compound	symmetry	case	theory	remark	result
TaPt2SSe5	P3m1	-1.6% biaxial strain in the (0001) plane	r2SCAN+D3(BJ)	-	strain normal to the (0001) plane 2.273 %
CaMgRh2N2	P4/mmm	-	LDA	-	calculated band gap 0.00 eV
Hg<sub>4</sub>Zn<sub>2</sub>S<sub>3</sub>Se<sub>3</sub>	P3m1, trigonal	-	CAM-B3LYP	-	calculated smallest direct gap 2.903 eV
B<sub>4</sub>PAsSb<sub>2</sub>	R3m, rhombohedral	+0.5% uniaxial strain along [11-20]	HSE06	-	calculated band gap 1.06 eV
LiAuAl2S4	I-4	-	r2SCAN+D3(BJ)	-	formation energy -1.16 eV per atom
Au<sub>8</sub>Sn	I4/mmm, tetragonal	on the lattice of Pt8Sn	r2SCAN	-	lowest optical phonon at the zone centre (negative if imaginary) 77.09 cm⁻¹
γ-nickel orthosilicate	-	+0.8% biaxial strain in the (110) plane	PBEsol	-	lowest optical phonon at the zone centre (negative if imaginary) 158.3 cm⁻¹
CaAg2Se2	P-3m1	on the lattice of SrAg2Se2	r2SCAN	-	mean distance to the nearest neighbour 2.827 Å; mean distance from the Ca site to its 6 nearest neighbours 3.052 Å
BaZrN2	I-42d	-	LDA	-	electron effective mass 0.41 electron masses
TiRuFeGe	F-43m, cubic	+1.5% uniaxial strain along [001]	HISS	-	calculated smallest direct gap 2.003 eV; energy relative to the unstrained cell 3.184 meV/atom; uniaxial stress, positive in tension 5.315 GPa
NiGaAs	F-43m	-	MACE-MPA-0 (machine-learned potential)	-	lowest optical phonon at the zone centre (negative if imaginary) 150.0 cm⁻¹
Sc<sub>2</sub>FeRu	P4/mmm, tetragonal	-	vdW-DF2	doubtful: it includes the strain energy of another functional's geometry	energy of mixing from ScFe and ScRu in the Pm-3m structure -5.229 meV/atom
Ag2ZnSiSTe3	Cm	-	PBEsol	-	volume 26.5 Å³ per atom
InGa<sub>4</sub>As<sub>2</sub>Sb<sub>3</sub>	Imm2, orthorhombic	-	HISS	-	volume 27.0 Å³ per atom
FrPdS2	Cmcm	-	HSE06	-	volume 38.3 Å³ per atom
WRuCoNi	Pmmm, orthorhombic	-	rev-vdW-DF2	doubtful: it includes the strain energy of another functional's geometry	formation energy -0.04 eV per atom
ilmenite-type calcium metaplumbate	-	-	HSE06	-	volume 14.4 Å³ per atom
Ge<sub>2</sub>ZrTiO<sub>8</sub>	Cmm2, orthorhombic	on the lattice of Hf2ZrTiO8	LDA	-	calculated band gap 1.40 eV
Nb2NiAl3	P63/mmc	-	PBEsol	-	elastic constant C33 313.2 GPa; elastic constant C44 112.0 GPa; Poisson's ratio (Hill average) 0.225; longitudinal speed of sound in a polycrystal 7.188 km/s; transverse speed of sound in a polycrystal 4.284 km/s; elastic Debye temperature 577.8 K
V<sub>3</sub>Al	Pm-3n, cubic	-	PBEsol	without LO-TO splitting	highest zone-center phonon 363 cm⁻¹
ZrGaInAl	Pmmm	-	PET-MAD-S 1.6 (machine-learned potential)	doubtful: it relaxed to a cell whose proportions differ from the given one's by over 8%; without LO-TO splitting	highest zone-center phonon 281 cm⁻¹
In<sub>3</sub>AlP<sub>3</sub>Sb	Pmm2, orthorhombic	+1% biaxial strain in the (100) plane	revTPSS	-	energy relative to the unstrained cell 1.673 meV/atom; mean in-plane stress, positive in tension 1.163 GPa
Sc<sub>2</sub>HfCu	P4/mmm, tetragonal	-1% uniaxial strain along [001]	HSE06	-	density of states within about 0.2 eV of the Fermi level 0.888 states/eV per atom; mean Fermi velocity 2.975 10⁵ m/s; energy relative to the unstrained cell 0.586 meV/atom; uniaxial stress, positive in tension -1.051 GPa
In<sub>6</sub>PAs<sub>2</sub>Sb<sub>3</sub>	P3m1, trigonal	-	PBEsol	-	elastic constant C44 20.37 GPa; Poisson's ratio (Hill average) 0.301; Vickers hardness (empirical estimate) 3.400 GPa; longitudinal speed of sound in a polycrystal 3.778 km/s; transverse speed of sound in a polycrystal 2.016 km/s; elastic Debye temperature 213.8 K